Compound, Space group, System, Functional, Remark, Longitudinal speed of sound in a polycrystal [km/s], Transverse speed of sound in a polycrystal [km/s], Elastic Debye temperature [K]
TiAl7, Fm-3m, -, PET-OMat-S (machine-learned potential), -, 6.956, 3.674, 482.9
SrAu₄Sn, F-43m, -, PET-OMat-S (machine-learned potential), -, 2.779, 1.065, 128.0
MnHfF₆, R-3, -, MACE-MPA-0 (machine-learned potential), doubtful, 5.424, 2.450, 314.6
WCo, Pm-3m, -, EAM (force field), not the ground state, 5.127, 2.521, 351.7
ZrMnRhGe, F-43m, -, PET-OMat-S+D3(BJ) (machine-learned potential), -, 5.792, 3.069, 419.6
YCuO₃, Pm-3m, -, SevenNet-0 (machine-learned potential), -, 6.959, 3.650, 549.2
MgLa₃Ru, Pm-3m, -, MACE-MPA-0 (machine-learned potential), -, 3.766, 2.052, 210.3
Mn2AlZn, P4/mmm, -, r2SCAN, -, 5.396, 3.270, 450.3
YbPd2, Fd-3m, -, PET-OMat-S (machine-learned potential), -, 3.994, 2.030, 255.9
NiPd₃, Cmmm, in the PtPd₃ lattice, HSE06, -, 4.409, 2.228, 302.2
Zn₃SnO, Pm-3m, -, SevenNet-0 (machine-learned potential), doubtful: the cell is unstable against strain in DFT, 3.293, 1.364, 181.8
NbRu4Al3, I41/amd, -, PBEsol, -, 6.649, 3.615, 500.9